Simulation summary

Rh5Zn in P4/mmm (+2.4% biaxial strain in the (001) plane, other dimensions held) was studied in HSE, where its computed E_gap equals 0.00 eV.
CsKMg₂SbAs in Imm2, orthorhombic was studied in LDA, where its cell volume per atom equals 30.2 A^3/atom.
K4SnGeSe2Te2 in Pm was studied in BEEF-vdW, where its harmonic average of the effective mass of holes over crystal directions equals 0.559 mₑ and its mixing enthalpy with respect to P21/m K₂SnSeTe and P21/m K₂GeSeTe equals -0.186 meV atom⁻¹.
Within PET-MAD-S 1.6 (machine-learned potential), Ra₂Be₄As₃P in Amm2, orthorhombic is found to have a cell volume per atom of 20.5 A^3/atom.
Within r²SCAN+SOC, AlGa₃N₂PAs in Cm, monoclinic is found to have an E_form of -0.40 eV atom⁻¹.
Within r²SCAN, TiWIr₆ in P4/mmm, tetragonal is found to have a computed E_gap of 0.00 eV.
Within PET-OMat-S (machine-learned potential), TaCuZn₂ in P4mm, tetragonal is found to have a K0 of 120 GPa.
Ta₃Pd₂ in I4/mmm, tetragonal (under biaxial strain of +2% in the (001) plane) was studied in r²SCAN, where its electronic density of states near the Fermi level (within about 0.2 eV) equals 0.708 states/eV per atom and its average in-plane stress (σxx + σyy)/2 (tensile > 0) equals 5.558 GPa.